{"compound": "gas-phase reaction SiMe3(NHSiMe3) → SiMe3 + NHSiMe3", "method": "a collision-limit estimate on ωB97M-V//PBE0-D3(BJ)", "remark": "not checked against measurements", "maximum possible log10 k∞ at 200 °C, k∞ in s⁻¹": -33.7, "maximum possible log10 k∞ at 300 °C, k∞ in s⁻¹": -24.3, "maximum possible log10 k∞ at 400 °C, k∞ in s⁻¹": -17.7}
{"compound": "gas-phase reaction Fe(CO)4(CNMe) → Fe(CO)4 + CNMe", "system": "CNMe: methyl isocyanide", "method": "a collision-limit estimate on r2SCAN-D4//PBE0-D3(BJ)", "remark": "not checked against measurements; a ground state's spin is unsure", "maximum possible log10 k∞ at 200 °C, k∞ in s⁻¹": -3.1, "maximum possible log10 k∞ at 300 °C, k∞ in s⁻¹": 0.8, "maximum possible log10 k∞ at 400 °C, k∞ in s⁻¹": 3.5}
{"compound": "gas-phase reaction [V(OEt)4]2 → 2 V(OEt)4", "method": "a collision-limit estimate on r2SCAN-D4//PBE0-D3(BJ)", "remark": "not checked against measurements; a ground state's spin is unsure", "maximum possible log10 k∞ at 200 °C, k∞ in s⁻¹": 9.9, "maximum possible log10 k∞ at 300 °C, k∞ in s⁻¹": 11.9}
{"compound": "gas-phase reaction Ni(allyl)(hfac) → Ni(allyl) + hfac", "system": "hfac: hexafluoroacetylacetonato", "method": "a collision-limit estimate on CCSD(T)//PBE0-D3(BJ)", "remark": "not checked against measurements; the program warned about an electronic state; a large T1 diagnostic", "maximum possible log10 k∞ at 200 °C, k∞ in s⁻¹": -36.4, "maximum possible log10 k∞ at 300 °C, k∞ in s⁻¹": -26.3, "maximum possible log10 k∞ at 400 °C, k∞ in s⁻¹": -19.2}
{"compound": "gas-phase reaction ZrH3 → ZrH2 + H", "method": "a collision-limit estimate on r2SCAN-D4//PBE0-D3(BJ)", "remark": "not checked against measurements; a ground state's spin is unsure", "maximum possible log10 k∞ at 200 °C, k∞ in s⁻¹": -16.0, "maximum possible log10 k∞ at 300 °C, k∞ in s⁻¹": -10.4, "maximum possible log10 k∞ at 400 °C, k∞ in s⁻¹": -6.5}
{"compound": "gas-phase reaction Sn(NEt2)4 → Sn(NEt2)3 + NEt2", "method": "a collision-limit estimate on ωB97M-V//PBE0-D3(BJ)", "remark": "not checked against measurements", "maximum possible log10 k∞ at 200 °C, k∞ in s⁻¹": -5.5, "maximum possible log10 k∞ at 300 °C, k∞ in s⁻¹": -0.9, "maximum possible log10 k∞ at 400 °C, k∞ in s⁻¹": 2.4}
{"compound": "gas-phase reaction Cu(hfac)2(NH2Me) → Cu(hfac)2 + MeNH2", "system": "hfac: hexafluoroacetylacetonato", "method": "a collision-limit estimate on PBE0-D3(BJ)", "remark": "not checked against measurements", "maximum possible log10 k∞ at 200 °C, k∞ in s⁻¹": 9.7, "maximum possible log10 k∞ at 300 °C, k∞ in s⁻¹": 11.1, "maximum possible log10 k∞ at 400 °C, k∞ in s⁻¹": 12.1}
{"compound": "gas-phase reaction [ScBr3]2 → 2 ScBr3", "method": "a collision-limit estimate on CCSD(T)//PBE0-D3(BJ)", "remark": "not checked against measurements", "maximum possible log10 k∞ at 200 °C, k∞ in s⁻¹": -4.2, "maximum possible log10 k∞ at 300 °C, k∞ in s⁻¹": -0.2, "maximum possible log10 k∞ at 400 °C, k∞ in s⁻¹": 2.7}
{"compound": "the gas-phase reaction ScCp2H → ScCp2 + H", "method": "a collision-limit estimate on ωB97M(2)//PBE0-D3(BJ)", "remark": "not checked against measurements", "maximum possible log10 k∞ at 200 °C, k∞ in s⁻¹": -15.4, "maximum possible log10 k∞ at 300 °C, k∞ in s⁻¹": -9.8, "maximum possible log10 k∞ at 400 °C, k∞ in s⁻¹": -5.9}
{"compound": "gas-phase reaction InCl2 → InCl + Cl", "method": "a collision-limit estimate on r2SCAN-D4//PBE0-D3(BJ)", "remark": "not checked against measurements", "maximum possible log10 k∞ at 200 °C, k∞ in s⁻¹": -7.1, "maximum possible log10 k∞ at 300 °C, k∞ in s⁻¹": -3.2, "maximum possible log10 k∞ at 400 °C, k∞ in s⁻¹": -0.5}
{"compound": "the gas-phase reaction Ba(allyl)2 → Ba(allyl) + allyl", "method": "a collision-limit estimate on ωB97M-V//PBE0-D3(BJ)", "remark": "not checked against measurements", "maximum possible log10 k∞ at 200 °C, k∞ in s⁻¹": -8.7, "maximum possible log10 k∞ at 300 °C, k∞ in s⁻¹": -3.9, "maximum possible log10 k∞ at 400 °C, k∞ in s⁻¹": -0.6}
{"compound": "gas-phase reaction Ga(dmap)3 → Ga(dmap)2 + dmap", "system": "dmap: 1-dimethylamino-2-propoxo", "method": "a collision-limit estimate on ωB97M(2)//PBE0-D3(BJ)", "remark": "not checked against measurements", "maximum possible log10 k∞ at 200 °C, k∞ in s⁻¹": -23.2, "maximum possible log10 k∞ at 300 °C, k∞ in s⁻¹": -15.3, "maximum possible log10 k∞ at 400 °C, k∞ in s⁻¹": -9.8}
{"compound": "gas-phase reaction Hf(OH)2 → Hf(OH) + OH", "method": "a collision-limit estimate on PBE0-D3(BJ)", "remark": "not checked against measurements; spin-orbit coupling is treated only roughly", "maximum possible log10 k∞ at 200 °C, k∞ in s⁻¹": -42.2, "maximum possible log10 k∞ at 300 °C, k∞ in s⁻¹": -31.8, "maximum possible log10 k∞ at 400 °C, k∞ in s⁻¹": -24.5}
{"compound": "gas-phase reaction Ir(MeCp)(C2H4)2 → Ir(MeCp)(C2H4) + C2H4", "method": "a collision-limit estimate on PBE0-D3(BJ)", "remark": "not checked against measurements", "maximum possible log10 k∞ at 200 °C, k∞ in s⁻¹": -3.8, "maximum possible log10 k∞ at 300 °C, k∞ in s⁻¹": 0.1, "maximum possible log10 k∞ at 400 °C, k∞ in s⁻¹": 2.9}
{"compound": "gas-phase reaction Ru(PhEt)(C4H6) → Ru(PhEt) + butadiene", "system": "C4H6: butadiene, PhEt: ethylbenzene", "method": "a collision-limit estimate on PBE0-D3(BJ)", "remark": "not checked against measurements", "maximum possible log10 k∞ at 200 °C, k∞ in s⁻¹": -17.3, "maximum possible log10 k∞ at 300 °C, k∞ in s⁻¹": -10.6, "maximum possible log10 k∞ at 400 °C, k∞ in s⁻¹": -5.9}
{"compound": "gas-phase reaction Zn(thd)2 → Zn(thd) + thd", "system": "thd: 2,2,6,6-tetramethyl-3,5-heptanedionato", "method": "a collision-limit estimate on PBE0-D3(BJ)", "remark": "not checked against measurements", "maximum possible log10 k∞ at 200 °C, k∞ in s⁻¹": -23.6, "maximum possible log10 k∞ at 300 °C, k∞ in s⁻¹": -15.6, "maximum possible log10 k∞ at 400 °C, k∞ in s⁻¹": -10.0}
{"compound": "gas-phase reaction Nb(iPr)Cl4 → NbCl4 + iPr", "method": "a collision-limit estimate on ωB97M-V//PBE0-D3(BJ)", "remark": "not checked against measurements", "maximum possible log10 k∞ at 200 °C, k∞ in s⁻¹": 5.2, "maximum possible log10 k∞ at 300 °C, k∞ in s⁻¹": 7.7, "maximum possible log10 k∞ at 400 °C, k∞ in s⁻¹": 9.4}
{"compound": "gas-phase reaction HfF4(NH3) → HfF4 + NH3", "method": "a collision-limit estimate on ωB97M(2)//PBE0-D3(BJ)", "remark": "not checked against measurements", "maximum possible log10 k∞ at 200 °C, k∞ in s⁻¹": 5.6, "maximum possible log10 k∞ at 300 °C, k∞ in s⁻¹": 7.5, "maximum possible log10 k∞ at 400 °C, k∞ in s⁻¹": 8.9}
{"compound": "gas-phase reaction BMe(OH)2 → B(OH)2 + Me", "method": "a collision-limit estimate on PBE0-D3(BJ)", "remark": "not checked against measurements", "maximum possible log10 k∞ at 200 °C, k∞ in s⁻¹": -29.3, "maximum possible log10 k∞ at 300 °C, k∞ in s⁻¹": -21.0, "maximum possible log10 k∞ at 400 °C, k∞ in s⁻¹": -15.2}
{"compound": "gas-phase reaction Ga(iPr)3 → Ga(iPr)2 + iPr", "method": "a collision-limit estimate on CCSD(T)//PBE0-D3(BJ)", "remark": "not checked against measurements", "maximum possible log10 k∞ at 200 °C, k∞ in s⁻¹": -10.2, "maximum possible log10 k∞ at 300 °C, k∞ in s⁻¹": -4.8, "maximum possible log10 k∞ at 400 °C, k∞ in s⁻¹": -1.0}
{"compound": "gas-phase reaction CdH2 → CdH + H", "method": "a collision-limit estimate on ωB97M(2)//PBE0-D3(BJ)", "remark": "not checked against measurements", "maximum possible log10 k∞ at 200 °C, k∞ in s⁻¹": -16.4, "maximum possible log10 k∞ at 300 °C, k∞ in s⁻¹": -10.6, "maximum possible log10 k∞ at 400 °C, k∞ in s⁻¹": -6.5}
{"compound": "gas-phase reaction B(OH)3 → B(OH)2 + OH", "method": "a collision-limit estimate on ωB97M(2)//PBE0-D3(BJ)", "remark": "not checked against measurements", "maximum possible log10 k∞ at 200 °C, k∞ in s⁻¹": -49.2, "maximum possible log10 k∞ at 300 °C, k∞ in s⁻¹": -37.3, "maximum possible log10 k∞ at 400 °C, k∞ in s⁻¹": -29.0}
{"compound": "gas-phase reaction Si(OH)(OMe)3 → Si(OH)(OMe)2 + OMe", "method": "a collision-limit estimate on r2SCAN-D4//PBE0-D3(BJ)", "remark": "not checked against measurements", "maximum possible log10 k∞ at 200 °C, k∞ in s⁻¹": -33.5, "maximum possible log10 k∞ at 300 °C, k∞ in s⁻¹": -24.2, "maximum possible log10 k∞ at 400 °C, k∞ in s⁻¹": -17.7}
{"compound": "gas-phase reaction InF3(PH3) → InF3 + PH3", "method": "a collision-limit estimate on PBE0-D3(BJ)", "remark": "not checked against measurements", "maximum possible log10 k∞ at 200 °C, k∞ in s⁻¹": 7.3, "maximum possible log10 k∞ at 300 °C, k∞ in s⁻¹": 8.9, "maximum possible log10 k∞ at 400 °C, k∞ in s⁻¹": 10.1}
{"compound": "gas-phase reaction BH2(OH) → BH(OH) + H", "method": "a collision-limit estimate on r2SCAN-D4//PBE0-D3(BJ)", "remark": "not checked against measurements", "maximum possible log10 k∞ at 200 °C, k∞ in s⁻¹": -29.0, "maximum possible log10 k∞ at 300 °C, k∞ in s⁻¹": -21.0, "maximum possible log10 k∞ at 400 °C, k∞ in s⁻¹": -15.3}
{"compound": "gas-phase reaction WOF4(thf) → WOF4 + THF", "system": "thf: tetrahydrofuran", "method": "a collision-limit estimate on ωB97M(2)//PBE0-D3(BJ)", "remark": "not checked against measurements", "maximum possible log10 k∞ at 200 °C, k∞ in s⁻¹": 6.9, "maximum possible log10 k∞ at 300 °C, k∞ in s⁻¹": 8.9, "maximum possible log10 k∞ at 400 °C, k∞ in s⁻¹": 10.3}
{"compound": "gas-phase reaction GaH2(tBu) → GaH2 + tBu", "method": "a collision-limit estimate on CCSD(T)//PBE0-D3(BJ)", "remark": "not checked against measurements", "maximum possible log10 k∞ at 200 °C, k∞ in s⁻¹": -12.3, "maximum possible log10 k∞ at 300 °C, k∞ in s⁻¹": -7.0, "maximum possible log10 k∞ at 400 °C, k∞ in s⁻¹": -3.3}
{"compound": "gas-phase reaction [Pb(NH2)2]2 → 2 Pb(NH2)2", "method": "a collision-limit estimate on ωB97M-V//PBE0-D3(BJ)", "remark": "not checked against measurements", "maximum possible log10 k∞ at 200 °C, k∞ in s⁻¹": 3.5, "maximum possible log10 k∞ at 300 °C, k∞ in s⁻¹": 6.3, "maximum possible log10 k∞ at 400 °C, k∞ in s⁻¹": 8.3}
{"compound": "gas-phase reaction NbCl5(AsH3) → NbCl5 + AsH3", "method": "a collision-limit estimate on CCSD(T)//PBE0-D3(BJ)", "remark": "not checked against measurements", "maximum possible log10 k∞ at 200 °C, k∞ in s⁻¹": 12.9}
{"compound": "gas-phase reaction Li(iPr-fmd) → Li + iPr-fmd", "system": "iPr-fmd: N,N'-diisopropylformamidinato", "method": "a collision-limit estimate on CCSD(T)//PBE0-D3(BJ)", "remark": "not checked against measurements", "maximum possible log10 k∞ at 200 °C, k∞ in s⁻¹": -25.2, "maximum possible log10 k∞ at 300 °C, k∞ in s⁻¹": -17.7, "maximum possible log10 k∞ at 400 °C, k∞ in s⁻¹": -12.5}
{"compound": "gas-phase reaction Mg(acnac)2 → Mg(acnac) + acnac", "system": "acnac: 4-methylamino-3-penten-2-onato", "method": "a collision-limit estimate on ωB97M-V//PBE0-D3(BJ)", "remark": "not checked against measurements", "maximum possible log10 k∞ at 200 °C, k∞ in s⁻¹": -34.4, "maximum possible log10 k∞ at 300 °C, k∞ in s⁻¹": -24.7, "maximum possible log10 k∞ at 400 °C, k∞ in s⁻¹": -18.0}
{"compound": "the gas-phase reaction SnMe3(NHiPr) → SnMe3 + NHiPr", "method": "a collision-limit estimate on PBE0-D3(BJ)", "remark": "not checked against measurements", "maximum possible log10 k∞ at 200 °C, k∞ in s⁻¹": -11.6, "maximum possible log10 k∞ at 300 °C, k∞ in s⁻¹": -6.1, "maximum possible log10 k∞ at 400 °C, k∞ in s⁻¹": -2.2}